r²SCAN run on Ga2GeS in I-42d finished: electron effective mass mn* (density of states) = 0.089 mₑ, CB effective density of states at 300 K = 6.7e+17 cm⁻³, gap to the next-higher conduction band = 0.76 eV, hole effective mass mp* = 0.75 mₑ, DOS effective mass m*_DOS (holes) = 1.8 mₑ, effective density of states for holes at T = 300 K = 6.3e+19 cm⁻³
r²SCAN+rVV10 run on C12H18O4 in P-1 finished: electron effective mass mn* (density of states) = 19 mₑ, CB effective density of states at 300 K = 2e+21 cm⁻³, gap to the next-higher conduction band = 0.22 eV, hole effective mass mp* = 23 mₑ, DOS effective mass m*_DOS (holes) = 14 mₑ, effective density of states for holes at T = 300 K = 1.3e+21 cm⁻³
r²SCAN run on O3 Rb1 Tc1 in P1̄ finished: electron effective mass mn* (density of states) = 9.0 mₑ, CB effective density of states at 300 K = 6.8e+20 cm⁻³, gap to the next-higher conduction band in the same spin channel = 0.41 eV, hole effective mass mp* = 3.0 mₑ, DOS effective mass m*_DOS (holes) = 5.8 mₑ, effective density of states for holes at T = 300 K = 3.5e+20 cm⁻³
r²SCAN run on As2 Hf2 O9 in C2/m finished: electron effective mass mn* (density of states) = 0.63 mₑ, CB effective density of states at 300 K = 1.3e+19 cm⁻³, gap to the next-higher conduction band = 0.64 eV, hole effective mass mp* = 4.1 mₑ, DOS effective mass m*_DOS (holes) = 6.4 mₑ, effective density of states for holes at T = 300 K = 4e+20 cm⁻³
r²SCAN run on Cu1 O8 P2 Sb1 in P2₁/m finished: electron effective mass mn* (density of states) = 2.5 mₑ, CB effective density of states at 300 K = 1e+20 cm⁻³, gap to the next-higher conduction band in the same spin channel = 0.06 eV, hole effective mass mp* = 2.0 mₑ, DOS effective mass m*_DOS (holes) = 5.6 mₑ, effective density of states for holes at T = 300 K = 3.3e+20 cm⁻³
r²SCAN+U run on F9 Mn2 Sn1 Tl3 in P3̄m1 finished: electron effective mass mn* (density of states) = 1.5 mₑ, CB effective density of states at 300 K = 4.5e+19 cm⁻³, gap to the next-higher conduction band in the same spin channel = 0.19 eV, hole effective mass mp* = 3.8 mₑ, DOS effective mass m*_DOS (holes) = 5.0 mₑ, effective density of states for holes at T = 300 K = 2.8e+20 cm⁻³
r²SCAN+rVV10 run on C₁₀H₁₁NO₄S in P1̄ finished: electron effective mass mn* (density of states) = 12 mₑ, CB effective density of states at 300 K = 1e+21 cm⁻³, gap to the next-higher conduction band = 0.00 eV, hole effective mass mp* = 7.6 mₑ, DOS effective mass m*_DOS (holes) = 8.2 mₑ, effective density of states for holes at T = 300 K = 5.9e+20 cm⁻³
r²SCAN run on Ce2ZrS5 in Pnma finished: electron effective mass mn* (density of states) = 0.84 mₑ, CB effective density of states at 300 K = 1.9e+19 cm⁻³, gap to the next-higher conduction band in the same spin channel = 0.12 eV, absolute energy difference between the majority- and minority-spin conduction band edges = 0.22 eV, hole effective mass mp* = 8.6 mₑ, DOS effective mass m*_DOS (holes) = 4.5 mₑ
r²SCAN run on KY(SO4)2 in P-3 finished: electron effective mass mn* (density of states) = 4.8 mₑ, CB effective density of states at 300 K = 2.7e+20 cm⁻³, gap to the next-higher conduction band = 0.13 eV, hole effective mass mp* = 9.6 mₑ, DOS effective mass m*_DOS (holes) = 19 mₑ, effective density of states for holes at T = 300 K = 2.2e+21 cm⁻³
r²SCAN run on ScMoO4F in C2/m finished: electron effective mass mn* (density of states) = 3.0 mₑ, CB effective density of states at 300 K = 1.3e+20 cm⁻³, gap to the next-higher conduction band = 0.18 eV, hole effective mass mp* = 4.7 mₑ, DOS effective mass m*_DOS (holes) = 8.9 mₑ, effective density of states for holes at T = 300 K = 6.7e+20 cm⁻³
r²SCAN+U+rVV10 run on Br6 In1 Ti1 V1 in C2 finished: electron effective mass mn* (density of states) = 6.9 mₑ, CB effective density of states at 300 K = 4.6e+20 cm⁻³, gap to the next-higher conduction band in the same spin channel = 0.01 eV, absolute energy difference between the majority- and minority-spin conduction band edges = 0.72 eV, hole effective mass mp* = 2.4 mₑ, DOS effective mass m*_DOS (holes) = 1.5 mₑ
r²SCAN+rVV10 run on FrTlO in C2/m finished: electron effective mass mn* (density of states) = 0.59 mₑ, CB effective density of states at 300 K = 1.1e+19 cm⁻³, gap to the next-higher conduction band = 1.02 eV, hole effective mass mp* = 1.3 mₑ, DOS effective mass m*_DOS (holes) = 3.0 mₑ, effective density of states for holes at T = 300 K = 1.3e+20 cm⁻³
r²SCAN+rVV10 run on Bi1 Cl6 K1 in P1 finished: electron effective mass mn* (density of states) = 13 mₑ, CB effective density of states at 300 K = 1.1e+21 cm⁻³, gap to the next-higher conduction band = 1.32 eV, hole effective mass mp* = 1.9 mₑ, DOS effective mass m*_DOS (holes) = 3.6 mₑ, effective density of states for holes at T = 300 K = 1.7e+20 cm⁻³
r²SCAN+rVV10 run on ordered Ba₀.₈Ca₀.₂Se in R3̄m finished: electron effective mass mn* (density of states) = 1.0 mₑ, CB effective density of states at 300 K = 2.7e+19 cm⁻³, gap to the next-higher conduction band = 0.46 eV, hole effective mass mp* = 1.3 mₑ, DOS effective mass m*_DOS (holes) = 1.2 mₑ, effective density of states for holes at T = 300 K = 3.5e+19 cm⁻³
r²SCAN run on Br1 Lu1 Mo1 O4 in P1̄ finished: electron effective mass mn* (density of states) = 1.9 mₑ, CB effective density of states at 300 K = 6.7e+19 cm⁻³, gap to the next-higher conduction band = 0.10 eV, hole effective mass mp* = 1.2 mₑ, DOS effective mass m*_DOS (holes) = 5.8 mₑ, effective density of states for holes at T = 300 K = 3.5e+20 cm⁻³
r²SCAN run on Ce1 N3 P1 in Cmcm finished: electron effective mass mn* (density of states) = 12 mₑ, CB effective density of states at 300 K = 1e+21 cm⁻³, gap to the next-higher conduction band = 0.00 eV, hole effective mass mp* = 1.8 mₑ, DOS effective mass m*_DOS (holes) = 2.4 mₑ, effective density of states for holes at T = 300 K = 9.2e+19 cm⁻³